## Hg2Nb8N7 in P-3m1, #164
DFT (r2SCAN) results
heat of formation: -1.0 eV per atom

## Sb2(SeO6)(SO4)2 in R-3, #148
r2SCAN+rVV10 results
heat of formation: -1.2 eV per atom